First-principles data

In$_2$GeSTe$_2$(1 1 0) slab (space group I4mm), t$_{film}$ = 5.9 Å by DFT-HSE06 (remark: doubtful) → density of states within about 0.2 eV of the Fermi level 0.305 states/eV per atom